hexagonal Mn₃SnGe₂ (P6/mmm, no. 191) by r2SCAN (remark: without LO-TO splitting) => highest phonon wavenumber at q = 0 (without LO–TO splitting) 306 1/cm
rhombohedral Li₇TaO₆ (R3, no. 146), -2.25% biaxial strain in the (11-20) plane, other dimensions held by r2SCAN (remark: without LO-TO splitting) => highest phonon wavenumber at q = 0 (without LO–TO splitting) 790 1/cm
tetragonal BaCu₂O₂ (I4₁/amd, no. 141) by rigid-ion Morse (force field) (remark: doubtful: it relaxed to a cell whose proportions differ from the given one's by over 8%; without LO-TO splitting) => highest phonon wavenumber at q = 0 (without LO–TO splitting) 670 1/cm
monoclinic ordered Al₀.₅In₁.₅SSe₂ (Cm, no. 8), on the lattice of AlGa3S2Se4 by PET-MAD-S 1.6 (machine-learned potential) (remark: without LO-TO splitting) => highest phonon wavenumber at q = 0 (without LO–TO splitting) 491 1/cm